DFT (PBE) predicts that AlAs₂Bi₂Ga₃ (Pm) (+2% biaxial strain in the (001) plane) has a distance from Al to its farthest first-shell neighbor of 2.788 Å and a strain component in the direction normal to (001) of -1.047 %.
PBE+U predicts that Ca₅Mn₄O₁₂ (P6̄2m) has a unit-cell parameter a of 9.493 Å and a cell length c of 3.100 Å.